Computed values

W2CrRh9 [#123]
functional: DFT (r2SCAN)
magnetisation: 0.17 T
spin polarisation at Fermi level: 33 %

NaNpP2O7 [#5]
functional: r2SCAN+U
magnetisation: 0.30 T

Gd3AgSiS7 [#173]
functional: DFT (r2SCAN)
magnetisation: 0.32 T

Ba6RhPd2 [#58]
functional: DFT (r2SCAN)
magnetisation: 0.009 T
spin polarisation at Fermi level: -13 %

Ba2CoRuO6 [#8]
functional: r2SCAN+U
magnetisation: 0.32 T

Mg2SnVO6 [#1]
functional: r2SCAN+U
magnetisation: 0.11 T

Ni5Zn4 [#139]
functional: DFT (r2SCAN)
magnetisation: 0.067 T
spin polarisation at Fermi level: -28 %

Rb2AcUTe4 [#10]
functional: r2SCAN+rVV10
magnetisation: 0.11 T

Rb2CuNi3F12 [#166]
functional: r2SCAN+U
magnetisation: 0.14 T
spin polarisation at Fermi level: 100 %

MgMnF4 [#65]
functional: r2SCAN+U
magnetisation: 0.81 T

Zr2VMn3 [#166]
functional: DFT (r2SCAN)
magnetisation: 0.48 T
spin polarisation at Fermi level: -2 %

Rb2CuMnS4 [#70]
functional: r2SCAN+rVV10
magnetisation: 0.11 T

Tl2U2HfTe6 [C2/m]
functional: r2SCAN+rVV10
magnetisation: 0.18 T
spin polarisation at Fermi level: 100 %

Ca13Zn2 [#2]
functional: DFT (r2SCAN)
magnetisation: 0.001 T
spin polarisation at Fermi level: 3 %

BaMgZnGa [#160]
functional: DFT (r2SCAN)
magnetisation: 0.054 T
spin polarisation at Fermi level: -12 %

K3Ra2UO6 [#12]
functional: r2SCAN+U
magnetisation: 0.048 T

V2MnRh3 [#65]
functional: DFT (r2SCAN)
magnetisation: 0.18 T
spin polarisation at Fermi level: -32 %

CsScVBr6 [#149]
functional: r2SCAN+U+rVV10
magnetisation: 0.11 T

CsPb2TiCl8 [#2]
functional: r2SCAN+U+rVV10
magnetisation: 0.034 T

Y8Ag2Ga [#12]
functional: DFT (r2SCAN)
magnetisation: 0.035 T
spin polarisation at Fermi level: 12 %

TiNbFeCo [F-43m]
functional: DFT (r2SCAN)
magnetisation: 0.40 T
spin polarisation at Fermi level: 61 %

beta-TiFeH [Pmma]
functional: DFT (r2SCAN)
magnetisation: 0.39 T
spin polarisation at Fermi level: 29 %

EuGd2BeO5 [#14]
functional: DFT (r2SCAN)
magnetisation: 0.75 T

La2IrPd3As4 [P-4m2]
functional: DFT (r2SCAN)
magnetisation: 0.019 T
spin polarisation at Fermi level: 9 %